Simulation summary

near-interface carbon interstitial in SiO2/4H-SiC(1-100), 5.7 Å into the amorphous SiO2 from interface 1, bonded to 1 O + 1 Si at charge +2, bonded to 1 O + 2 Si at charge -2 | DFT-HSE06 (remark: one site in one model; includes a wider rearrangement of the stack; this method missed its lab check) | effective correlation energy U (negative for negative-U behavior), charge state +1 -0.06 eV | effective correlation energy U (negative for negative-U behavior), charge state 0 3.11 eV
O vacancy near the interface of SiO2 on Si(001) under 1.5% biaxial tension, 2.7 Å into the amorphous SiO2 from interface 1, at a site bonded to 2 Si | DFT-HSE06 (remark: one site in one model; not converged with the cell's size; this method missed its lab check) | effective correlation energy U (negative for negative-U behavior), charge state +1 -2.99 eV
N on O's site in amorphous InGaZnO4 of low density (4.75 g/cm³), at an O site originally bonded to Ga at 1.81 Å, In at 2.05 Å, In at 2.21 Å | DFT-HSE06 (remark: a learned potential made the glass; not checked against measurements, and a related check on crystals missed; a single hole may be bound too weakly; one site in one model; may include the glass's own relaxation) | effective electron correlation energy (U) 0.70 eV
N on O's site in amorphous In-Zn oxide (In:Zn = 5:1), at an O site originally bonded to In at 2.06 Å, In at 2.13 Å, In at 2.24 Å | HSE06 (relaxed in HSE06) (remark: a learned potential made the glass; not checked against measurements, and a related check on crystals missed; one site in one model; includes a lasting rearrangement of the glass) | effective electron correlation energy (U) -0.10 eV
an interstitial O2 molecule in amorphous In-Zn oxide (In:Zn = 1:1), at a site beside a void where it rests at charge 0 as a triplet O2 molecule, with O bonded to no metal, and O bonded to no metal | DD-PBE0 (remark: a learned potential made the glass; not checked against measurements, and a related check on crystals missed; one site in one model) | effective electron correlation energy (U) 2.12 eV
N on O's site in amorphous In2O3, at an O site originally bonded to In at 2.15 Å, In at 2.17 Å, In at 2.20 Å, In at 2.33 Å | DD-PBE0 (remark: a learned potential made the glass; not checked against measurements, and a related check on crystals missed; a single hole may be bound too weakly; one site in one model) | effective electron correlation energy (U) 0.12 eV
O vacancy near the interface of monoclinic HfO2(001) on amorphous SiO2, 3.4 Å into the amorphous SiO2 from interface 1, at a site bonded to 2 Si | HISS (remark: one site in one model; the same calculation in HSE06 missed its lab check) | effective correlation energy U (negative for negative-U behavior), charge state +1 -0.45 eV | effective correlation energy U (negative for negative-U behavior), charge state 0 3.95 eV | effective correlation energy U (negative for negative-U behavior), charge state -1 -0.18 eV
N-for-O substitution in amorphous In-Ga oxide with 1 In to every 2 Ga, at an O site originally bonded to Ga at 1.89 Å, Ga at 2.10 Å, In at 2.21 Å, In at 2.24 Å | DFT-HSE06 (remark: a learned potential made the glass; not checked against measurements, and a related check on crystals missed; a single hole may be bound too weakly; one site in one model) | effective electron correlation energy (U) -0.52 eV
peroxide-type STH defect (q = +2) in a-InGaZnO (In/Ga/Zn = 10/1/1), on atoms within a few Å of an O site at the top of the valence band, originally bonded to Zn at 1.99 Å, In at 2.00 Å, In at 2.05 Å | HSE06 (relaxed in HSE06) (remark: a learned potential made the glass; not checked against measurements, and a related check on crystals missed; one site in one model; includes a lasting rearrangement of the glass; a lower form of another sort isn't counted) | effective electron correlation energy (U) -0.66 eV
interstitial O atom in the vicinity of the a-Al2O3/a-InGaZn4O7 interface, 1.4 Å into the amorphous Al2O3 from interface 2, bonded to 2 Al + 1 In at charge +1, bonded to 2 Al + 1 In at charge -2 | DFT-HSE06 (remark: one site in one model; the defect moves or rebonds away from this site; its depth differs with its charge; this method missed its lab check) | effective correlation energy U (negative for negative-U behavior), charge state 0 0.98 eV | effective correlation energy U (negative for negative-U behavior), charge state -1 -0.69 eV
interstitial H near the interface of pseudomorphic Si0.5Ge0.5 on Si(001), 4.1 Å into the Si from interface 1, bonded to 2 Si at charge +1, bonded to 1 Si at charge -1 | DFT-r2SCAN (remark: one site in one model; the same calculation in HSE06 missed its lab check) | effective correlation energy U (negative for negative-U behavior), charge state 0 -0.11 eV
oxygen interstitial defect in amorphous In-Ga-Zn oxide of metal composition In:Ga:Zn = 3:1:2, at a site where it rests at charge 0 as a peroxide ion, with O bonded to Ga at 1.86 Å, In at 2.27 Å, and O bonded to Zn at 2.02 Å, In at 2.32 Å | DFT-HSE06 (remark: a learned potential made the glass; not checked against measurements, and a related check on crystals missed; a single hole may be bound too weakly; one site in one model) | effective electron correlation energy (U) -0.95 eV
substitutional N at the O site in a-InGaZnO with In:Ga:Zn = 1:2:1, at an O site originally bonded to Ga at 1.88 Å, Ga at 1.93 Å, Ga at 1.98 Å | HISS (remark: a learned potential made the glass; not checked against measurements, and a related check on crystals missed; a single hole may be bound too weakly; one site in one model; includes a lasting rearrangement of the glass) | effective electron correlation energy (U) -0.22 eV
near-interface O vacancy in SiO2/Si3N4, 2.7 Å into the amorphous SiO2 from interface 1, at a site bonded to 2 Si | DFT-HSE06 (remark: one site in one model; this method missed its lab check) | effective correlation energy U (negative for negative-U behavior), charge state +1 0.29 eV | effective correlation energy U (negative for negative-U behavior), charge state 0 2.65 eV | effective correlation energy U (negative for negative-U behavior), charge state -1 0.76 eV
N-for-O substitution in amorphous Ga-Zn oxide with 5 Ga to every 1 Zn, at an O site originally bonded to Ga at 1.80 Å, Ga at 1.83 Å, Zn at 2.03 Å | DFT-HSE06 (remark: a learned potential made the glass; not checked against measurements, and a related check on crystals missed; a single hole may be bound too weakly; one site in one model) | effective electron correlation energy (U) -0.12 eV
oxygen interstitial defect in a-In-Zn-O, In/Zn = 1/3, at a site where it rests at charge 0 as a peroxide ion, with O bonded to Zn at 1.95 Å, In at 2.21 Å, and O bonded to Zn at 1.95 Å, Zn at 2.06 Å | DFT-r2SCAN (remark: a learned potential made the glass; not checked against measurements, and a related check on crystals missed; a single hole may be bound too weakly; one site in one model; includes a lasting rearrangement of the glass) | effective electron correlation energy (U) -0.81 eV
missing O atom near the interface of amorphous ZrO2 with amorphous Al2O3, 4.1 Å into the amorphous ZrO2 from interface 2, at a site bonded to 3 Zr | TASK (remark: one site in one model; not converged with the cell's size; a lower structure may be missing; the same calculation in HSE06 missed its lab check) | effective correlation energy U (negative for negative-U behavior), charge state +1 0.23 eV
V_N defect in the interface region of Si3N4 on Si(001), 3.7 Å into the amorphous Si3N4 from interface 1, at a site bonded to 3 Si | DFT-r2SCAN (remark: one site in one model; the same calculation in HSE06 missed its lab check) | effective correlation energy U (negative for negative-U behavior), charge state 0 0.35 eV
interstitial O near the interface of amorphous SiO2 on amorphous InGaZnO4, 2.9 Å into the amorphous InGaZnO4 from interface 2, bonded to 2 O + 1 Zn at charge +2, bonded to 1 In + 1 Si + 2 Zn at charge -2 | HISS (remark: one site in one model; includes a wider rearrangement of the stack; not converged with the cell's size; an unsure charge correction; its depth differs with its charge; the same calculation in HSE06 missed its lab check) | effective correlation energy U (negative for negative-U behavior), charge state -1 -0.94 eV
N on O's site in amorphous In-Ga oxide (In:Ga = 1:5), at an O site originally bonded to Ga at 1.83 Å, Ga at 1.95 Å, Ga at 1.95 Å | HSE06 (relaxed in HSE06) (remark: a learned potential made the glass; not checked against measurements, and a related check on crystals missed; one site in one model) | effective electron correlation energy (U) 0.53 eV
self-trapped-hole peroxide center with net charge +2 in amorphous In-Ga mixed oxide ([In]:[Ga] = 1:1), on atoms within a few Å of an O site at the top of the valence band, originally bonded to Ga at 1.91 Å, In at 2.04 Å, In at 2.13 Å | DFT-r2SCAN (remark: a learned potential made the glass; not checked against measurements, and a related check on crystals missed; a single hole may be bound too weakly; one site in one model) | effective electron correlation energy (U) -0.03 eV
interstitial O in amorphous In-Ga-Zn oxide (In:Ga:Zn = 2:1:3), at a site where it rests at charge 0 as a peroxide ion, with O bonded to Zn at 1.95 Å, Zn at 2.13 Å, In at 2.24 Å, and O bonded to Zn at 2.02 Å, Ga at 2.16 Å, Zn at 2.47 Å | DFT-r2SCAN (remark: a learned potential made the glass; not checked against measurements, and a related check on crystals missed; a single hole may be bound too weakly; one site in one model; includes a lasting rearrangement of the glass; a lower form of another sort isn't counted) | effective electron correlation energy (U) -0.85 eV
interstitial O in amorphous Ga2O3, at a site where it rests at charge 0 as a peroxide ion, with O bonded to Ga at 2.14 Å, Ga at 2.16 Å, and O bonded to Ga at 1.84 Å | DD-PBE0 (remark: a learned potential made the glass; not checked against measurements, and a related check on crystals missed; a single hole may be bound too weakly; one site in one model) | effective electron correlation energy (U) -1.02 eV
an N vacancy near the interface of SiO2 on GaN(1-100), 1.8 Å into the GaN from interface 2, at a site bonded to 4 Ga | DFT-r2SCAN (remark: one site in one model; the defect moves or rebonds away from this site; a charge may be bound only by the small cell; the same calculation in HSE06 missed its lab check) | effective correlation energy U (negative for negative-U behavior), charge state +2 1.30 eV | effective correlation energy U (negative for negative-U behavior), charge state +1 3.62 eV
oxygen interstitial defect in a-Ga-Zn-O, Ga/Zn = 1/1, at a site where it rests at charge 0 as a peroxide ion, with O bonded to Zn at 1.99 Å, Ga at 2.01 Å, and O bonded to Ga at 1.89 Å | DFT-HSE06 (remark: a learned potential made the glass; not checked against measurements, and a related check on crystals missed; a single hole may be bound too weakly; one site in one model; includes a lasting rearrangement of the glass) | effective electron correlation energy (U) -0.51 eV
self-trapped-hole peroxide center with net charge +2 in amorphous Ga-Zn mixed oxide ([Ga]:[Zn] = 1:2), on atoms within a few Å of an O site at the top of the valence band, originally bonded to Zn at 1.81 Å, Zn at 1.89 Å, Zn at 1.89 Å | HISS (remark: a learned potential made the glass; not checked against measurements, and a related check on crystals missed; a single hole may be bound too weakly; one site in one model; includes a lasting rearrangement of the glass; a lower form of another sort isn't counted) | effective electron correlation energy (U) -1.03 eV
interstitial O in amorphous In-Ga-Zn oxide (In:Ga:Zn = 3:1:1), at a site where it rests at charge 0 as a peroxide ion, with O bonded to In at 2.23 Å, In at 2.26 Å, and O bonded to In at 2.08 Å, Ga at 2.14 Å | HISS (remark: a learned potential made the glass; not checked against measurements, and a related check on crystals missed; a single hole may be bound too weakly; one site in one model) | effective electron correlation energy (U) -1.16 eV
a Si dangling bond (backed by two Si and one O) near the interface of HfO2/SiO2 on Si(001), 0.6 Å into the Si from interface 1, the upper (001) face of Si against SiO2 | DFT-HSE06 (remark: one site in one model; this method failed its lab check) | effective correlation energy U (negative for negative-U behavior), charge state 0 0.95 eV
interstitial H near the Si(001)/Si2N2O interface, 4.5 Å into the amorphous Si2N2O from interface 2, bonded to 1 N at charge +1, bonded to 2 Si at charge -1 | DFT-r2SCAN (remark: one site in one model; its depth differs with its charge; the same calculation in HSE06 missed its lab check) | effective correlation energy U (negative for negative-U behavior), charge state 0 -3.93 eV
oxygen interstitial defect in amorphous In-Ga-Zn oxide of metal composition In:Ga:Zn = 2:1:1, at a site where it rests at charge 0 as a peroxide ion, with O bonded to In at 2.19 Å, In at 2.19 Å, and O bonded to Zn at 1.94 Å, Zn at 2.04 Å | DD-PBE0 (remark: a learned potential made the glass; not checked against measurements, and a related check on crystals missed; a single hole may be bound too weakly; one site in one model) | effective electron correlation energy (U) -1.17 eV
interstitial H atom in the vicinity of the a-HfO2/a-InGaZn4O7 interface, 4.7 Å into the amorphous HfO2 from interface 1, bonded to 1 O at charge +1, bonded to 3 Hf at charge -1 | DFT-HSE06 (remark: one site in one model; this method missed its lab check) | effective correlation energy U (negative for negative-U behavior), charge state 0 -5.48 eV
substitutional N at the O site in a-InGaZnO with In:Ga:Zn = 1:3:2, at an O site originally bonded to Ga at 1.82 Å, Ga at 1.83 Å, Zn at 1.99 Å | DFT-r2SCAN (remark: a learned potential made the glass; not checked against measurements, and a related check on crystals missed; a single hole may be bound too weakly; one site in one model) | effective electron correlation energy (U) 0.29 eV